First-principles data

(110) ordered Hf0.5Zr0.5O2 surface [#88], 5.4 Å slab; r²SCAN; surface energy 1.87 J m-2
InAl2BP4 [P3m1], (11-20) surface, 9.4 Å film; PBEsol; surface energy 0.39 J m-2
(11-20) Co3Ge2 surface [#187], 5.8 Å slab; PET-OMat-S (machine-learned potential); surface energy 1.37 J m-2
(010) YScIn2N4 surface [#8], 8.3 Å slab; SevenNet-0 (machine-learned potential); surface energy 1.56 J m-2
(010) IrSbTe surface [#29], 12.8 Å slab; PBEsol; surface energy 0.96 J m-2
WMoN2 [Imm2], (100) surface, 4.3 Å film; MACE-MPA-0 (machine-learned potential); surface energy 2.09 J m-2
(110) cubic gallium phosphide surface, 5.8 Å slab; PBE (remark: doubtful: it includes the strain energy of another functional's geometry); surface energy 0.79 J m-2 [experiment: surface energy 1.9 J/m² (zinc-blende, (110) face)]
β-SbO2 [C2/c], (001) surface, 11.8 Å film; r2SCAN+rVV10; surface energy 1.59 J m-2
(100) tetragonal hafnium dihydride surface, 3.5 Å slab; PET-MAD-S 1.6 (machine-learned potential); surface energy 1.60 J m-2
(11-20) TiMoN2 surface [#187], 7.2 Å slab; PBE; surface energy 2.02 J m-2
(110) CoAgAl2 surface [#123], 8.1 Å slab; PBEsol; surface energy 1.60 J m-2
(110) LiCrRu2 surface [#225], 8.2 Å slab; PBE (remark: doubtful); surface energy 2.15 J m-2
alpha-PbF2 [Pnma], (001) surface, 11.5 Å film; PBE; surface energy 0.20 J m-2
(11-20) W2Ag surface [#164], 6.9 Å slab; PBE; surface energy 2.19 J m-2
PtPdSi2 [Pmc21], (010) surface, 12.0 Å film; PBE (remark: doubtful: it includes the strain energy of another functional's geometry); surface energy 1.97 J m-2
(110) Ni2HgSi surface [#123], 8.1 Å slab; SevenNet-l3i5 (machine-learned potential); surface energy 0.55 J m-2